Computed values

formula & case & method & remark & quadrupole coupling C_Q of ⁶⁷Zn [MHz] \\
\hline
a-InGaZnO$_{4}$ cooled at a rate of 270 × 10¹² K/s & Zn atom (bonded to 4 O; 2.81 Å from the defect) at an O vacancy holding one H (charge -1; as H on metal; the missing O was bonded to 2 In and 2 Zn; nearest metals Zn at 1.9 Å, In at 2.0 Å, In at 2.5 Å, Zn at 2.8 Å and In at 3.5 Å) & LAK on r2SCAN geometries & such values missed their lab check; a learned potential made the glass; metals trap two of the electrons, and in HSE06 such forms are almost never as stable as charge +1; includes a lasting rearrangement of the glass & -9.9 \\